DFT results

1. clean Si(111) 2×2, adatom/rest-atom reconstructed, O atom (in C2H4O2; bonded to H and C) of reacted acetic acid (inserted into a surface Si-Si bond), adsorbed at a surface density of 0.65 × 10¹⁴ per cm²: PBEsol ΔSCF on r2SCAN+rVV10 geometries (remark: not checked against measurements; the real surface's full reconstruction is left out; other products may be lower) O 1s core-electron binding energy shift (ΔCEBE) relative to the O with bonded neighbours H and C in AcOH vapour -3.43 eV
2. HfO2/SiO2 on Si0.5Ge0.5(001) strained to Si, added O atom (bonded to 1 H at 0.96 Å and 1 Si at 1.64 Å with an angle of 118°; 0.3 Å into the amorphous SiO2 from the Si0.5Ge0.5/SiO2 interface at the channel's upper face) at a Si dangling bond (backed by one Ge, one O and one Si) with added OH (charge 0; 0.2 Å into the amorphous SiO2 from the Si0.5Ge0.5/SiO2 interface at the channel's upper face) in a stack: r2SCAN ΔSCF on HSE06 geometries (remark: atoms' shifts narrowly missed their lab check; one small model of the interface; the alloy is an ordered stand-in) O 1s XPS chemical shift from the mean line inside the amorphous SiO₂ on the top face of the channel in the defect-free stack -0.51 eV
3. MgO (magnesium oxide), rhodium atom occupying a magnesium lattice site, charge +1, atom: O with 1 Rh at 2.08 Å and 5 Mg at 2.12 to 2.15 Å, 2.1 Å from the defect: PBEsol ΔSCF on r2SCAN geometries (remark: such values missed their lab check; less sure, as charge may have moved towards the hole) ΔEB(O 1s) relative to the perfect crystal 0.81 eV
4. SiO2 on Si0.75Ge0.25(001) strained to Si, O atom (bonded to 2 Si at 1.62 to 1.71 Å with an angle of 167°; 3.8 Å from the defect's centre; 0.1 Å into the amorphous SiO2 from the interface) at a Si vacancy (charge -1; spin moment 1 μB; 3.4 Å into the Si0.75Ge0.25 from the interface) in a stack: HSE06 ΔSCF (remark: atoms' shifts narrowly missed their lab check; one small model of the interface; the alloy is an ordered stand-in; the mean of any spin-split line; atoms move off their sites; a bond of the stack has broken; the defect has rebonded away from its first site) EB(O 1s, with defect) − EB(O 1s, same atom without defect) -0.81 eV
5. amorphous Ga-Zn-O with Ga:Zn = 1:1, hydroxyl's O at interstitial H (charge -1; with two electrons trapped on metals): LAK ΔSCF on r2SCAN geometries (remark: a learned potential made the glass; without the cell's charged background, about 0.2 eV higher per unit of positive charge; some sites may ionize in a larger cell; most sites include a lasting rearrangement of the glass) ΔEB(O 1s) relative to the O average in the defect-free film (mean of the 6 sites coordinated to 3 Zn) 0.71 eV
6. monoclinic ZrO2 (P21/c), Mg on Zr's site next to Ta on Zr's site, charge -1, atom: O with 1 Ta at 1.99 Å, 1 Zr at 2.06 Å and 1 Mg at 2.12 Å, 2.0 Å from the defect: r2SCAN ΔSCF (remark: such values missed their lab check) ΔEB(O 1s) relative to the same site in the perfect lattice -0.26 eV, O 1s binding energy minus its site-averaged value in the defect-free lattice -0.49 eV, initial-state contribution to the O 1s core-level shift relative to the same site in the perfect crystal -0.27 eV, ΔEB(O 1s) due to final-state effects (vs. the same site in the pristine host) 0.01 eV
7. SiO₂-covered Si(110), O atom (bonded to 2 Si at 1.61 to 1.62 Å with an angle of 138°; 2.2 Å from the defect's centre; 1.8 Å into the amorphous SiO2 from the interface) at a Si dangling bond (backed by two O and one Si) with added Cl (charge 0; 1.8 Å into the amorphous SiO2 from the interface) in a stack: r2SCAN ΔSCF on HSE06 geometries (remark: atoms' shifts narrowly missed their lab check; one small model of the interface) O 1s chemical shift from the average binding energy in the bulk-like region of the amorphous SiO₂ in the absence of the defect -0.44 eV
8. Al₂O₃ on InGaZn₄O₇ (both amorphous), O atom (bonded to 1 H at 0.96 Å and 2 Al at 1.79 to 1.81 Å; bonded to the added H; 4.3 Å into the amorphous Al2O3 from the interface) at an O vacancy with added 2 H (charge +2; 1.4 Å into the amorphous Al2O3 from the interface) in a stack: HSE06 ΔSCF (remark: atoms' shifts narrowly missed their lab check; one small model of the interface; includes a wider rearrangement of the stack) O 1s chemical shift from the average binding energy in the bulk-like region of the amorphous Al₂O₃ in the absence of the defect 1.87 eV
9. HfO₂-covered Ge(001), O atom (bonded to 3 Hf at 2.06 to 2.26 Å; 4.0 Å from the defect's centre; 3.0 Å into the amorphous HfO2 from the interface) at a Ge dangling bond (backed by three Ge) with added Cl (charge 0; 0.2 Å into the amorphous HfO2 from the interface) in a stack: PBEsol ΔSCF on HSE06 geometries (remark: atoms' shifts narrowly missed their lab check; one small model of the interface; includes a wider rearrangement of the stack) EB(O 1s, with defect) − EB(O 1s, same atom without defect) -0.27 eV, initial-state O 1s binding energy shift relative to the same atom in the defect-free structure -0.21 eV, final-state term of ΔEB(O 1s) relative to the same atom in the defect-free model -0.06 eV
10. amorphous phase of In-Ga-Zn-O with 3:2:1 cation stoichiometry, O atom (neighbours In at 2.07 Å (which has 5 O), In at 2.16 Å (5 O), In at 2.17 Å (5 O), In at 2.30 Å (5 O)), quenched sample no. 6, free of defects: r2SCAN ΔSCF (remark: not checked against measurements; a learned potential made the glass) O 1s core-level binding energy shift relative to the O average in the defect-free film 0.09 eV
11. o-Hf₀.₅Zr₀.₅O₂ layer with TiN(111) contacts on both sides and a surplus of 5.6 O atoms per nm², O atom (bonded to 1 Si at 1.65 Å, 1 Zr at 2.11 Å and 1 Hf at 2.12 Å; bonded to the added Si; 3.8 Å into the orthorhombic Hf0.5Zr0.5O2 from the electrode's outer plane that the polarization points away from) at Si on Zr's site (3.2 Å into the orthorhombic Hf0.5Zr0.5O2 from the electrode's outer plane that the polarization points away from) in a stack: PBEsol ΔSCF on r2SCAN geometries (remark: atoms' shifts narrowly missed their lab check; one small model of the interface; the oxide has a head-to-head domain wall) EB(O 1s, with defect) − EB(O 1s, same atom without defect) 1.06 eV, initial-state O 1s binding energy shift relative to the same atom in the defect-free structure 0.43 eV, final-state term of ΔEB(O 1s) relative to the same atom in the defect-free model 0.63 eV
12. HfO₂ on SiO₂ (both amorphous), O atom (bonded to 3 Hf at 2.06 to 2.12 Å; 3.6 Å from the defect's centre; 2.0 Å into the amorphous HfO2 from the interface) at an O vacancy with added H (charge +1; at the interface) in a stack: r2SCAN ΔSCF on HSE06 geometries (remark: atoms' shifts narrowly missed their lab check; one small model of the interface) EB(O 1s, with defect) − EB(O 1s, same atom without defect) 0.20 eV
13. β-Si3N4(0001) with 6.0 NH2 and 6.0 NH per nm², O atom (in a molecule with no bond to the surface; bonded to C and Hf; O-C 1.43 Å, O-Hf 1.94 Å; one of 3 alike) of intact adsorbed Hf(OtBu)4, coverage 0.67 per nm²: PBEsol ΔSCF on r2SCAN+rVV10 geometries (remark: not checked against measurements) core-level O 1s binding-energy shift (relative to O bonded to C and Hf in gaseous Hf(OtBu)4) -0.60 eV
14. amorphous In-Zn-O with In:Zn = 1:1, O atom (of those within 4 Å) whose 1s level changes most at interstitial H (charge -1): r2SCAN ΔSCF (remark: not checked against measurements; a learned potential made the glass; without the cell's charged background, about 0.2 eV higher per unit of positive charge; some sites may ionize in a larger cell; some sites aren't minima in HSE06; some sites include a lasting rearrangement of the glass; most sites probably have a lower form) site-averaged O 1s CLS (29 sites, site BE minus mean O BE in the defect-free film) -0.35 eV, minimum ΔEB(O 1s) over 29 sites, referenced to the mean for O in the defect-free film -1.09 eV, highest O 1s core-level shift among 29 sites, relative to the mean O 1s binding energy of the defect-free film 0.35 eV, mean O 1s binding-energy shift of the 4 sites coordinated by 2 In and 1 Zn, referenced to the mean for O in the defect-free film -0.54 eV, mean O 1s binding-energy shift of the 5 sites coordinated by 2 In and 2 Zn, referenced to the mean for O in the defect-free film -0.30 eV, ΔEB(O 1s) relative to the O average in the defect-free film (mean of the 6 sites coordinated to 3 In) -0.57 eV
15. amorphous phase of In-Ga-Zn-O with 5:1:6 cation stoichiometry, O atom (neighbours Zn at 2.00 Å (which has 5 O), In at 2.11 Å (6 O), In at 2.15 Å (5 O), In at 2.28 Å (6 O)), quenched sample no. 5, free of defects: r2SCAN ΔSCF (remark: not checked against measurements; a learned potential made the glass) O 1s core-level binding energy shift relative to the O average in the defect-free film -0.40 eV
16. amorphous Ga-Zn oxide (Ga:Zn = 2:1), O atom (of a hydroxyl; neighbours Ga at 1.84 Å (which has 4 O), Zn at 1.89 Å (4 O); H at 0.987 Å; 0.99 Å from the defect) at interstitial H (charge +1; as a hydroxyl; nearest metals Zn at 2.4 Å, Ga at 2.5 Å, Ga at 2.8 Å, Ga at 2.8 Å and Ga at 2.9 Å): LAK ΔSCF on r2SCAN geometries (remark: a learned potential made the glass; includes a lasting rearrangement of the glass; without the cell's charged background, about 0.2 eV higher per unit of positive charge) O 1s core-level binding energy shift relative to the O average in the defect-free film 1.54 eV